Calculated properties

Q: What does revTPSS give for Sc₂HgSe₄ (P-42m)?
A: The formation energy is -1.1 eV per atom.

Task: estimate the AM05 result for AlTi₂C (R-3m).
Answer: density of states within about 0.2 eV of the Fermi level 0.375 states/eV per atom and mean Fermi velocity 3.926 10⁵ m/s